{"compound": "GeSb2Se2Te2", "space_group": "R3m", "system": "two-dimensional crystal, 1L nanosheet", "method": "DFT-LDA", "cleavage energy [J/m²]": 0.3}
{"compound": "3R-MoS2", "space_group": "R3m", "system": "sheet, 1 layer", "method": "optB88-vdW", "cleavage energy [J/m²]": 0.5}
{"compound": "rhombohedral graphite (C)", "space_group": "R-3m", "system": "sheet, 4 layers", "method": "rev-vdW-DF2", "cleavage energy [J/m²]": 0.4}
{"compound": "BiS3Sb", "space_group": "Cm", "system": "two-dimensional crystal, 3 layers thick", "method": "r2SCAN+rVV10", "cleavage energy [J/m²]": 0.2}
{"compound": "ScTaS6", "space_group": "Pm", "system": "sheet, 1 layer", "method": "r2SCAN+D3(BJ)", "cleavage energy [J/m²]": 0.5}
{"compound": "Bi4Sb2Te9", "space_group": "C2/m", "system": "two-dimensional crystal, 2 layers thick", "method": "PET-OMat-S+D3(BJ) (machine-learned potential)", "cleavage energy [J/m²]": 0.4}
{"compound": "MoReS8W2", "space_group": "Pm", "system": "two-dimensional crystal, 2 layers thick", "method": "PBE+D3(BJ)", "cleavage energy [J/m²]": 0.6}
{"compound": "MoReS4", "space_group": "C2/m", "system": "two-dimensional crystal, 1L nanosheet", "method": "PBE+D3(BJ)", "cleavage energy [J/m²]": 0.6}